Simulation summary

CsCN in Pmmn, #59 / DFT-LDA (remark: doubtful) / harmonic average of the effective mass of holes over crystal directions: 1.678 mₑ
TiB2 in R-3m / SCAN / computed electronic band gap: 0.0 eV [experimental value: TiB2 (phase not stated): band gap = 0 eV (a metal, no gap)]
Zr2NiSbP in P63/mmc / BLYP / density of states within about 0.2 eV of the Fermi energy: 0.640 states/eV per atom
ordered Mg0.5Hg0.5Te in Pmn21, #31, under uniaxial strain of -1.5% in the [010] direction / HSE / maximum first-shell bond length around mercury: 2.846 Å / mean transverse strain ε_trans: 0.477 %